## Pt(CH2) adsorbed on Si-terminated PtSi(011) (axes b < a < c)
rev-vdW-DF2 results
shortest adsorbate-to-substrate Pt–Si bond distance: 2.48 angstrom
minimum Pt(ads)-Pt(surf) bond distance: 2.77 angstrom
shortest adsorbate-to-substrate C–Si bond distance: 1.88 angstrom
length of the Pt–C bond in the adsorbed state: 2.15 angstrom
length of the C–H bond in the adsorbed state: 1.10 angstrom